Computed values

Formula; Symmetry; Case; Theory; Remark; Result
cluster of 2 palladium atoms on an octahedrally coordinated (1T) SnS₂ monolayer; -; -; r2SCAN+rVV10; "this method missed its lab check; reactions weren't searched for, so a lower one may exist"; energy of the surface-bond-breaking configuration relative to the lowest-energy intact configuration -0.49 eV
initially bare W(110), after adsorbing 7.1 S per nm²; -; 0.85 nm² cell; r2SCAN+rVV10; -; back-bond scission count per cell 0
GaAl3P4; P-43m; Mo on Ga's site, an ordered alloy; HSE; less sure for a partly filled d or f shell; "E(0/+) - E_VBM 1.32 eV; E_CBM - E(0/+) 0.99 eV; E(−/0) - E_VBM 1.92 eV; E_CBM - E(−/0) 0.39 eV"
clean InN(10-10); -; neutral Be atom on In's site, 1.61 nm² cell; HSE06-D3(BJ)//r2SCAN+rVV10; "r2SCAN+rVV10 missed its lab check; may include the trapping of the dopant's carrier"; "ΔE_seg(L6→L1, the top layer), negative for favourable segregation -2.42 eV; E_seg(6→2), negative = favourable -1.19 eV; subsurface segregation energy from layer 6 to layer 3, negative if favored -0.84 eV; energy of the atom in the fourth layer relative to the sixth layer -0.51 eV"
Si; -; substitutional Zn dopant paired with the Li interstitial, charge 0, spin 1/2, about C1 symmetry, nucleus: Zn with 4 Si at 2.31 to 2.50 Å and 1 Li at 2.38 Å, part of the defect, 2.5 Å from the atom with the most spin; PBEsol on HSE06 geometries; "probably depends on the cell's size; the isotropic part lacks core polarization"; "isotropic hyperfine coupling constant of ⁶⁷Zn -2.11 MHz; axial component (A∥ − A_iso)/2 of the ⁶⁷Zn hyperfine tensor 4.71 MHz"
BP (space group F-43m) doped with 6.7×10²⁰ cm⁻³ C occupying 1.56% of the B sublattice; -; regularly spaced neutral dopants, constrained to the pristine r2SCAN cell, no SO coupling; r²SCAN; "not checked against measurements; the mass is rough, as the band is strongly mixed"; band velocity at the Fermi surface normalized to the undoped band's (corrected for the dopant array's band folding) 1
amorphous In-Ga-O with In:Ga = 1:5; -; "Ga atom (bonded to 5 O; 2.52 Å from the defect) at interstitial H (charge +1; as a hydroxyl; nearest metals Ga at 2.4 Å, Ga at 2.5 Å, Ga at 2.9 Å, In at 3.0 Å and Ga at 3.1 Å)"; r²SCAN; "not checked against measurements; a learned potential made the glass; includes a lasting rearrangement of the glass; without the cell's charged background, about 0.2 eV higher per unit of positive charge; with the core hole its sign may differ"; "initial-state Ga 1s core-level binding energy shift relative to the Ga average in the defect-free film 0.01 eV; initial-state Ga 1s core-level binding energy shift relative to the same atom in the defect-free structure 0.21 eV"
rock salt AlN with Si on 2.08% of the cation sites and C on 2.08% of the anion sites; -; stress-free, one quasi-random Al47SiCN47 cell; r²SCAN; the same calculation in r2SCAN+rVV10 missed its lab check; total energy relative to the wurtzite structure 369.6 meV per formula unit
WCl₅ adsorbed on hydroxylated wurtzite ZnO(0001) with 5.6 bridging OH per nm²; -; undissociated, 0.92 molecules/nm²; r2SCAN+rVV10; "the slab has an unscreened polarization field; at best metastable, as a reacted form is lower in r2SCAN+rVV10; a bond of the surface opens"; "surface deformation energy 4.03 eV; adsorbate preparation energy 2.07 eV; interaction term of the adsorption energy, with adsorbate and surface in their deformed geometries -10.76 eV; non-local van der Waals contribution to the adsorption energy -0.50 eV; zero-point energy change upon adsorption (ΔZPE) 0.02 eV; highest harmonic wavenumber of the adsorbate 366 cm-1"
the gas-phase oxidative addition Rh(EtCp) + SiHCl3 → RhH(SiCl3)(EtCp); -; -; PW6B95-D3(BJ)//ωB97X-D3(BJ); "the same calculation in ωB97M-V missed its lab check on transition metals' reaction enthalpies; an atom bridges the metal and another atom in the product"; ΔHr(T = 298 K) -218.8 kJ mol⁻¹
AlRu; Pm-3m; neutral Ru vacancy, Δμi ≤ 0 and vacancy E_f ≥ 0 as the only bounds on the rich limits, no limits from other compounds; optB86b-vdW on r2SCAN geometries; not checked against measurements; "energy of formation at Ru-rich chemical potentials 1.69 eV; energy of formation at Al-rich chemical potentials 0.44 eV"
Si-Ge bond breaking by HF(aq) in SiGe modeled as a Si(OH)₂F-GeH₃ cluster; -; extra explicit waters: 3, etchant: 1 M, mechanism: associative; ωB97M-V/SMD//B3LYP-D4; "this method missed its lab check; ωB97M-V's barriers for Ge and SiGe are far above those from measured etch rates"; "largest free energy barrier at 25 °C measured from the reactants or any preceding minimum 58.8 kJ mol⁻¹; log10 of the Eyring rate constant per bond (s⁻¹) at 25 °C and 1 M etchant 2.5; log k2 (Eyring, per bond, k2 in M⁻¹ s⁻¹, 25 °C, infinite dilution) 2.5"
wurtzite AlN co-doped with Be (12.5% of cation sites) and Ge (12.5% of cation sites); -; zero pressure, single Al₃₆Be₆Ge₆N₄₈ SQS realization, uniform (no nucleation or domain walls) switching through the layered hexagonal structure; GGA-PBEsol; "the same calculation in r2SCAN+rVV10 missed its lab check; real films switch at far lower fields"; "forward intrinsic coercive field (maximum-slope estimate from the switching path) 28.8 MV/cm; backward-switching intrinsic Ec, from the steepest gradient of the energy–polarization path 28.9 MV/cm"
Ru(0001) (clean); -; "band of the rock of CH3 bonded to Ru and Si (the 2nd highest in wavenumber of 3 such; one mode per cell) at the reacting site before the step SiMe3* → SiMe2* + Me* (earlier: SiMe3(NMe2) dissociates at its bond to NMe2), supercell cross-section 1.0 nm²"; GGA-PBEsol; such values missed their lab check in r2SCAN+rVV10; harm. freq. 731 cm-1
CCCHCHCC* on Rh(100); -; -; rev-vdW-DF2; -; "d(C_ads–Rh_surf), shortest 2.00 angstrom; longest C-C bond length in the adsorbate 1.45 angstrom; C-H bond length of the adsorbed species 1.10 angstrom"
Mo(110) (clean surface); -; "surface Mo atom (bonded to 10 Mo, and to 2 C and Ru of the adsorbate; 0.2 Å above the adsorbate-free surface's top heavy atom) beside intact adsorbed RuCp2, 0.89 nm⁻² coverage"; RPBE ΔSCF on r2SCAN+rVV10 geometries; "its lab check passed, but had no case like this; partly dissociated, with a bond stretched by over 18%"; "Mo 3d5/2 core-level binding energy relative to EF (calibrated against one experimental peak) 228.07 eV; Mo 3d5/2 BE shift from the substrate signal 0.17 eV"
interstitial hydrogen near the interfaces of a Hf₀.₅Zr₀.₅O₂/SiO₂ bilayer dielectric on Si(001); -; d = 2.3 Å into a-Hf₀.₅Zr₀.₅O₂ from the first SiO₂/Hf₀.₅Zr₀.₅O₂ interface (interface 2), 1×O in the +1 state, 2×Hf in the -1 state; HSE; "one site in one model; includes a wider rearrangement of the stack; not converged with the cell's size; this method missed its lab check"; "thermodynamic transition level ε(+1/-1) relative to the Si valence band maximum 0.98 eV; (+1/-1) charge transition level below the CBM of Si 0.15 eV; +1/-1 trap level above the valence band edge of amorphous SiO₂ 4.45 eV; depth of the (+1/-1) defect level below the conduction band edge of amorphous SiO₂ 3.02 eV; +1/-1 trap level above the valence band edge of amorphous Hf₀.₅Zr₀.₅O₂ 4.12 eV; depth of the (+1/-1) defect level below the conduction band edge of amorphous Hf₀.₅Zr₀.₅O₂ 1.19 eV"
monoclinic ZrO2; P21/c; Sc on Zr's site next to a vacancy of O, charge 0, spin 1/2, on the O site with 3 Zr at a mean 2.09 Å, about C1 symmetry, nucleus: Zr with 7 O at 2.06 to 2.27 Å, 3.4 Å from the atom with the most spin; PBEsol on HSE06 geometries; -; N↑ − N↓ in the atom's Voronoi cell 0.009 electrons
H₃PO₄-induced splitting of Si(CH₂SiH₃)(OH)₂-NHSiH₃ (SiCN model cluster) at its Si–N bond with H₃O⁺ as co-reactant under aqueous conditions; -; 1 M pre-complexed etchant, +3 explicit H2O, associative route; ωB97M-V/SMD//B3LYP-D4; "this method missed its lab check; the change with temperature is unreliable; ωB97M-V's Si-N barriers are far below those from measured etch rates"; "largest free energy barrier at 80 °C measured from the reactants or any preceding minimum 57.0 kJ mol⁻¹; per-bond log10 TST rate (rate in s⁻¹) for 1 M preassociated etchant at T = 80 °C 4.4; largest free energy barrier at 160 °C measured from the reactants or any preceding minimum 76.2 kJ mol⁻¹; per-bond log10 TST rate (rate in s⁻¹) for 1 M preassociated etchant at T = 160 °C 3.8"
amorphous In₂O₃ with an amorphous HfO₂ overlayer; -; "In atom (bonded to 5 O at 2.03 to 2.50 Å; 2.4 Å from the defect's centre; 3.1 Å into the amorphous In2O3 from the interface) at an O vacancy (charge 0; 1.3 Å into the amorphous In2O3 from the interface) in a stack"; HSE; one small model of the interface; In IAO charge (ground state) 1.12 e
gaseous BMe2Ph; -; name: dimethyl(phenyl)borane; ωB97M-V without VV10//ωB97X-D3(BJ); not checked against measurements; isotropic static electronic polarizability 16.5 Å3
4H-CSi; P6₃mc; antisite C on the Si sublattice paired with a N dopant on a C site, 4H polytype, charge 0, spin 1/2, on the hexagonal site of C and the quasi-cubic site of Si, about Cs symmetry, nucleus: Si with 4 C at 1.87 to 1.90 Å, 2.66 Å from the atom with the most spin, mean of 2 alike; DD-PBE0 on HSE06 geometries; the isotropic part lacks core polarization; "²⁹Si Fermi contact term -67.9 MHz; b(²⁹Si) (A∥ = a + 2b) -3.65 MHz"
non-crystalline In–Ga–Zn oxide with [In]:[Ga]:[Zn] = 3:1:2; -; "Ga atom (bonded to 4 O; 3.76 Å from the defect) at two interstitial H from a split H2 (charge 0; as one H on metal and a hydroxyl; the metals nearest to either H are Zn at 1.6 Å, Zn at 1.9 Å, Ga at 2.3 Å, Zn at 2.5 Å and In at 2.7 Å)"; r²SCAN; "not checked against measurements; a learned potential made the glass; includes a lasting rearrangement of the glass; with the core hole its sign may differ"; "initial-state Ga 1s core-level binding energy shift relative to the Ga average in the defect-free film -0.03 eV; initial-state Ga 1s core-level binding energy shift relative to the same atom in the defect-free structure -0.02 eV"
single oxygen vacancy near the interface between (100)-oriented orthorhombic HfO₂ and the amorphous SiO₂ beneath it; -; 0.6 Å into the amorphous SiO2 from interface 1, total charge +1, reaction: H in the O vacancy → the vacancy + H on a nearby anion; HISS + transition-state theory with a kT/h prefactor; "one path at one site in one model; not checked against measurements"; "lg(kf/s⁻¹), ZPE-corrected, at 125 °C -19.0; lg(kf/s⁻¹), ZPE-corrected, at 400 °C -5.7; log10 of the reverse-reaction rate per second with zero-point vibrational energy correction, 125 °C 7.1; log10 of the reverse-reaction rate per second with zero-point vibrational energy correction, 400 °C 9.7"
Mo₂N; I4₁/amd; freestanding 0.21 nm thick membrane with (100) surface orientation, made, 1-atom-thick layer; PBEsol on rescaled r2SCAN geometries; not checked against measurements; "E − E_bulk per atom at 0 K 1.879 eV per atom; excess energy normalized by the nominal surface area at 0 K 2.71 J m-2"
GaP; -; Mg dopant on a Ga site paired with an O dopant on a P site, charge -1, spin 1/2, about Cs symmetry, nucleus: Ga with 4 P at 2.35 to 2.36 Å, 3.87 Å from the atom with the most spin, mean of 2 alike; PBEsol on HSE06 geometries; the isotropic part lacks core polarization; "gallium-69 contact hyperfine constant 142 MHz; dipolar hyperfine coupling T(⁶⁹Ga) (A∥ = A_iso + 2T) 5.42 MHz"
bare Pt(111); -; "surface Pt atom (bonded to 9 Pt, and to C and W of the adsorbate; 0.1 Å above the adsorbate-free surface's top heavy atom) beside the adsorbed product of the step W(CO)6 → W(CO)5* + CO*, coverage 0.94 per nm²"; PBEsol ΔSCF on r2SCAN+rVV10 geometries; "its lab check passed, but had no case like this; the program warned about the relaxation's electronic state; the product may have lower forms"; "Pt 4f7/2 core-level binding energy relative to EF (calibrated against one experimental peak) 71.48 eV; Pt 4f7/2 BE shift from the substrate signal 0.42 eV"
aqueous [La(C6H4O2)(OH)(H2O)4]; -; "pentagonal bipyramidal, singlet, ligand bound by 2 phenolic O; ligand, in any protonation state: catecholate"; B3LYP-D4/C-PCM with 12 explicit outer waters; -; "⟨r(La–O_phenolic)⟩ 2.505 angstrom; mean La–O(hydroxido) bond length 2.434 angstrom; average La–OH₂ bond length 2.672 angstrom; hydrogen-bond number NHB (donor: solute, acceptor: outer waters) 8; number of hydrogen bonds accepted from outer-sphere water molecules 9"
Si0.5Ge0.5(100)-(2×1), with one H on each dimer atom; -; etch step (*Ge)2(*SiH)Ge• + HCl(g) → (*Ge)2(*SiH)GeCl + H(g) (the dangling bond taking Cl from HCl), 1.22 nm² cell; HSE06-D3(BJ)//r2SCAN+rVV10 with a ωB97M-V cluster correction; "not checked against measurements; one random arrangement of the alloy"; "E_ads = E(surface + reactant) − E(surface) − E(reactant) -0.19 eV; E(separated products) − E(separated reactants) 0.79 eV; adsorbed product complex energy with respect to the isolated reactants 0.85 eV; desorption energy E_des of the volatile product -0.06 eV"
product complex of the gas-phase abstraction Ru(cod)(CO)3 + O → Ru(cyclo[CH2CH2CHCHCH2CHCHCH])(CO)3 + OH; -; "triplet; cod: 1,5-cyclooctadiene"; ωB97M-V//ωB97X-D3(BJ); not checked against measurements; H(298 K) − ΣH(free reactants, 298 K) -201.3 kJ mol⁻¹
TiN(111) slab capped by a complete layer of NH in place of the next N plane; -; F atom (bonded to Ti of the surface) of adsorbed atomic F, 1.08 nm⁻² coverage; PBEsol ΔSCF on r2SCAN+rVV10 geometries; "not checked against measurements; an idealized termination; a bond of the surface opens; the hole is probably overscreened in this small cell"; F 1s BE shift (after adding the work function of the surface without adsorbates, reference: F attached to H in HF vapor) -6.20 eV
amorphous Ga2O3; -; "O atom (bonded to 3 Ga; 2.70 Å from the defect) at an O vacancy (charge 0; the missing O was bonded to 3 Ga; nearest metals Ga at 1.4 Å, Ga at 1.7 Å, Ga at 2.3 Å, Ga at 3.0 Å and Ga at 3.6 Å)"; r²SCAN; "not checked against measurements; a learned potential made the glass; with the core hole its sign may differ"; "initial-state O 1s core-level binding energy shift relative to the O average in the defect-free film 0.65 eV; initial-state O 1s core-level binding energy shift relative to the same atom in the defect-free structure 0.33 eV"